At the mBJ level, rhombohedral BiFeO3 [R3c, #161] (at 5 GPa) shows a magnetization M of 0.0 Bohr magnetons per atom. In the lab, BiFeO3 (perovskite) shows a saturation moment per atom of 0.01 μB (in a saturating field, 5 K, weak ferromagnetism of canted antiferromagnet, epitaxial film, SQUID magnetometry).

At the PBE+D3(BJ) level, S1 Se3 Sn2 [P-3m1, #164] (remark: doubtful: it relaxed to a cell whose proportions differ from the given one's by over 8%) shows a mean density of states in a window of roughly ±0.4 eV centred on E_F of 0.448 states/eV per atom.